Simulation summary

Q: What does r2SCAN meta-GGA give for Na$_{3}$CeY$_{2}$S$_{6}$ in C2/m?
A: The saturation magnetization is 0.041 T.

Q: What does r2SCAN meta-GGA give for Ca2Nb2O7 in Cmc21?
A: The average Bader volume of Ca is 12.3 Å^3, the average Bader volume of Nb is 9.1 Å^3 and the average Bader volume of O is 14.3 Å^3.

Task: estimate the r2SCAN meta-GGA result for La$_{3}$MoN$_{5}$ in I4/mcm.
Answer: Bader partial charge averaged over La sites 1.90 e, Bader partial charge averaged over Mo sites 2.07 e and Bader partial charge averaged over N sites -1.56 e

Task: estimate the r2SCAN meta-GGA result for TiW$_{2}$Ir$_{9}$ in P4/mmm.
Answer: EFG tensor eigenvalue V$_{zz}$ for Ti 0.47 ×10²¹ V/m², titanium electric field gradient (EFG) asymmetry parameter 0.00, abs(C$_{Q}$) for Ti 2.79 MHz and maximum titanium nuclear quadrupole resonance (NQR) frequency 0.597 MHz

Q: What does r2SCAN+rVV10 give for FrLuSe$_{2}$ in R$\bar{3}$m?
A: The number of 5d electrons per lutetium atom in filled states is 1.8, the number of 4f electrons per lutetium atom in filled states is 14, the occupied Lu 4f band centre relative to the VBM is -4.15 eV, the number of 4p electrons per selenium atom in filled states is 4.9 and the occupied Se 4p band centre relative to the VBM is -1.68 eV.

Q: What does r2SCAN meta-GGA give for AgZnIn$_{3}$ in P2$_{1}$/m?
A: The reflectance (λ = 450 nm) is 84 %, the reflectance (λ = 550 nm) is 84 %, the reflectance (λ = 633 nm) is 85 % and the reflectance (λ = 650 nm) is 85 %.

Q: What does r2SCAN+U give for Ni$_{3}$OF$_{5}$ in Pmn2$_{1}$?
A: The elastic modulus c$_{11}$ is 231 GPa, the elastic modulus c$_{12}$ is 90.3 GPa, the elastic modulus c$_{13}$ is 89.2 GPa, the elastic modulus c$_{22}$ is 141 GPa, the elastic modulus c$_{23}$ is 116 GPa and the elastic modulus c$_{33}$ is 141 GPa.

Q: What does r2SCAN+U give for AgCuF$_{3}$ in P6$_{3}$/mmc?
A: The nearest-neighbour Cu–F distance is 1.85 Å and the nearest-neighbour Ag–F distance is 2.45 Å.

Task: estimate the r2SCAN+rVV10 result for K3PaPu2Te6 in C2/m.
Answer: magnetic moment on the protactinium atom 1.19 μ_B and magnetic moment on the plutonium atom 5.23 μ_B

Q: What does r2SCAN+U give for Y$_{2}$NiPtO$_{6}$ in P2$_{1}$/c?
A: The average Bader volume of Y is 11.9 Å^3, the average Bader volume of Ni is 8.5 Å^3, the average Bader volume of Pt is 12.2 Å^3 and the average Bader volume of O is 11.6 Å^3.

Q: What does r2SCAN+U+rVV10 give for CrSiF$_{6}$·4H$_{2}$O in P2$_{1}$/c?
A: The energy separation between the spin-up and spin-down valence band maxima is 4.05 eV and the CBM offset between the two spin channels is 0.44 eV.

Q: What does r2SCAN meta-GGA give for Mg$_{2}$PtCu in P4/mmm?
A: The bulk resistivity times mean free path along the axis where the product is largest is 13.9 ×10⁻¹⁶ Ω m².